First-principles data

At the r2SCAN level, the (0001) facet of CaMg2Ni9 (R-3m) (terminated by Ni over Mg) shows a work function of 3.65 eV.
At the r²SCAN+rVV10 with HSE06 band edges level, V_C in C10Cl8 (P2_1/c) (Wyckoff 4e, x = 0.34, y = 0.06, z = 0.3) shows a zero phonon line (electron capture at charge 0) of 1.64 eV, a relaxation energy (electron capture at charge 0) of 0.42 eV, a mean phonon energy (electron capture at charge 0) of 56 meV, a classical barrier to nonradiative capture (electron capture at charge 0) of 0.89 eV, an emission peak if radiative (electron capture at charge 0) of 1.22 eV and an emission width at 300 K (electron capture at charge 0) of 0.40 eV.
According to r2SCAN, the (100) facet of full-Heusler Ni2MnGe (terminated by a half-occupied layer of Ni over MnGe) has an outer atoms move out from slab middle (Ni) of -0.31 Å.
According to r²SCAN+rVV10, the (113) facet of Ag2CdSiTe2Se2 (Fmm2) (terminated by Te over Si, from the bulk band edges) has an ionization potential of 5.02 eV.
At the HSE06 level, the (010) facet of Ca2PdO4 (Pbam) (terminated by O over Pd, from the bulk band edges) shows an electron affinity of 4.99 eV.
According to r²SCAN with HSE06 band edges, V_Ba in BaTa2O6 (P-31m) has a transition level above valence band (-1/-2) of 1.29 eV and a transition level below conduction band (-1/-2) of 4.64 eV.
According to r²SCAN with HSE06 band edges, V_La in La3ONS2 (C2/m) (Wyckoff position 4i (0.2, 0, 0.67)) has a unpaired electrons (charge +3) of 0.00, a unpaired electrons (charge +2) of 1, a unpaired electrons (charge +1) of 0.00, a unpaired electrons (charge 0) of 1, a unpaired electrons (charge -1) of 0.00 and a unpaired electrons (charge -3) of 0.00.
At the HSE06 level, the (010) facet of Tl3PS4 (Pnma) (terminated by Tl over S, from the bulk band edges) shows an electron affinity of 2.61 eV.